CsKZrS₃ in C2/c, substitutional nitrogen impurity at the sulfur site, 8f site at (0.22, 0.04, 0.5), most favorable growth conditions for the defect / r2SCAN+rVV10 with HSE06 band edges / defect formation energy ΔHD,q (q = +3, EF = EV): 0.51 eV / defect formation energy ΔHD,q (q = +2, EF = EV): 0.74 eV / defect formation energy ΔHD,q (q = +1, EF = EV): 0.99 eV / defect formation energy ΔHD,q (q = 0, EF = EV): 1.86 eV / defect formation energy ΔHD,q (q = -1, EF = EV): 2.85 eV
SrMgSi in Pnma, interstitial Si, in the growth that favours it most / r2SCAN with HSE06 band edges (remark: further charges may be stable) / energy of defect formation with the Fermi level at the gap centre: 2.46 eV